First-principles data

When Hf5BN4 (space group I4/m, tetragonal) is calculated with PET-MAD-S 1.6 (machine-learned potential), the bulk modulus B is 214 GPa.
We ran MACE-MPA-0 (machine-learned potential) on Hf4CoAg (space group P4/mmm, tetragonal) and found that its bulk modulus B is 115 GPa.
We ran Stillinger-Weber (force field) on Cd3HgSeS3 (space group Amm2, orthorhombic) and found that its bulk modulus B is 60 GPa.
When ZrSiS4 (space group P2/m, monoclinic) is calculated with PET-OMat-S+D3(BJ) (machine-learned potential), the bulk modulus B is 42 GPa.
When NaLuRhSb (space group Imm2) is calculated with PBEsol, the bulk modulus B is 97 GPa.
We ran HSE06 on Ga4Si2SeS (space group I-4, tetragonal) and found that its bulk modulus B is 67 GPa.
We ran MACE-MPA-0 (machine-learned potential) on Mg3PdAl3Ge2 (space group P-62m) and found that its bulk modulus B is 78 GPa.
When YCoSi (space group P4/nmm) is calculated with PET-OMat-S (machine-learned potential), the bulk modulus B is 90 GPa.
When Rb2TiBr2Cl4 (space group I4/mmm, tetragonal) is calculated with r2SCAN, the bulk modulus B is 15 GPa.
We ran PBEsol on Cs4ClF3 (space group Pm-3m) and found that its bulk modulus B is 20 GPa.
We ran PBEsol on Cu4As (space group I4/m) and found that its bulk modulus B is 143 GPa.
When La2CoPdC (space group P4/mmm, tetragonal) is calculated with PBEsol, the bulk modulus B is 105 GPa.